Simulation summary

tetragonal BaNa2S4Si [I-42m] | r²SCAN | crystal density: 2.863 g/cm³ | average nearest-neighbor distance: 2.423 Å | unit cell dimension a: 7.064 Å | lattice parameter c: 7.895 Å | avg. 1NN shell distance (S site): 2.137 Å
MgIn2Te4 [P-42m] | r²SCAN | crystal density: 5.027 g/cm³ | average nearest-neighbor distance: 2.811 Å | unit cell dimension a: 6.285 Å | lattice parameter c: 6.391 Å | mean bond length between the In site and its 4 nearest neighbours: 2.821 Å [experiment: MgIn2Te4 (β-Cu2HgI4 type, I-42m): density = 5.39 g/cm³]
tetragonal PdSrZn3 [I4mm] | r²SCAN | crystal density: 6.476 g/cm³ | average nearest-neighbor distance: 2.704 Å | unit cell dimension a: 4.339 Å | lattice parameter c: 10.63 Å | avg. 1NN shell distance (Zn site): 2.763 Å
tetragonal Cd2STe2Zn [I-4m2] | GGA-PBEsol | crystal density: 5.547 g/cm³ | average nearest-neighbor distance: 2.595 Å | unit cell dimension a: 4.338 Å | lattice parameter c: 18.38 Å | mean bond length between the Zn site and its 4 nearest neighbours: 2.628 Å
HfPd5Zn [P4/mmm] | r²SCAN | crystal density: 11.47 g/cm³ | average nearest-neighbor distance: 2.605 Å | unit cell dimension a: 4.033 Å | lattice parameter c: 6.905 Å | mean bond length between the Hf site and its 12 nearest neighbours: 2.807 Å
monoclinic Ba2Cl3S3SrTl3 [Cm] | r2SCAN+rVV10 | crystal density: 5.059 g/cm³ | average nearest-neighbor distance: 2.992 Å | unit cell dimension a: 7.632 Å | length of lattice vector b: 13.21 Å | lattice parameter c: 8.084 Å | conventional unit-cell parameter β: 108.4 °
Cs2CoCl6 [Fm-3m] | r²SCAN | crystal density: 3.357 g/cm³ | average nearest-neighbor distance: 2.550 Å | unit cell dimension a: 10.21 Å | nearest-neighbor distance averaged over Cl atoms: 2.243 Å
triclinic CdCu2S2SeSiTe [P1] | HSE | crystal density: 5.018 g/cm³ | average nearest-neighbor distance: 2.311 Å | unit cell dimension a: 5.712 Å | length of lattice vector b: 5.721 Å | lattice parameter c: 6.705 Å | avg. distance from Se to its 4 NNs: 2.491 Å
rhombohedral BaCl6Na2Sn [R3] | HSE | crystal density: 2.854 g/cm³ | average nearest-neighbor distance: 2.799 Å | unit cell dimension a: 7.366 Å | lattice parameter c: 19.12 Å | mean bond length between the Ba site and its 6 nearest neighbours: 3.082 Å
ScSbO4 [Cmmm] | r²SCAN | crystal density: 5.383 g/cm³ | average nearest-neighbor distance: 1.995 Å | unit cell dimension a: 6.598 Å | length of lattice vector b: 6.879 Å | lattice parameter c: 3.136 Å | mean bond length between the Sb site and its 6 nearest neighbours: 2.001 Å
TaSn3S5Te2Se [Pm] | r2SCAN+rVV10 | crystal density: 5.505 g/cm³ | average nearest-neighbor distance: 2.580 Å | unit cell dimension a: 6.275 Å | length of lattice vector b: 3.735 Å | lattice parameter c: 13.28 Å | conventional unit-cell parameter β: 91.36 °
tetragonal Cd2Sb4SiSn [I-42m] | r²SCAN | crystal density: 5.464 g/cm³ | average nearest-neighbor distance: 2.693 Å | unit cell dimension a: 6.338 Å | lattice parameter c: 12.99 Å | mean bond length between the Sb site and its 4 nearest neighbours: 2.771 Å
rhombohedral Co3PtSr2 [R-3m] | r²SCAN | crystal density: 8.255 g/cm³ | average nearest-neighbor distance: 2.774 Å | unit cell dimension a: 5.161 Å | lattice parameter c: 14.31 Å | mean bond length between the Co site and its 6 nearest neighbours: 2.658 Å
TiNb2RuN4 [P-3m1] | r²SCAN | crystal density: 7.838 g/cm³ | average nearest-neighbor distance: 2.172 Å | unit cell dimension a: 2.952 Å | lattice parameter c: 10.97 Å | mean bond length between the Nb site and its 6 nearest neighbours: 2.202 Å
monoclinic AuCuK2S2 [C2/m] | r²SCAN | crystal density: 3.855 g/cm³ | average nearest-neighbor distance: 2.521 Å | unit cell dimension a: 14.31 Å | length of lattice vector b: 4.697 Å | lattice parameter c: 5.163 Å | conventional unit-cell parameter β: 91.15 °
tetragonal CuGaSc2 [P4/mmm] | r²SCAN | crystal density: 5.174 g/cm³ | average nearest-neighbor distance: 2.855 Å | unit cell dimension a: 4.651 Å | lattice parameter c: 3.312 Å | mean bond length between the Cu site and its 8 nearest neighbours: 2.855 Å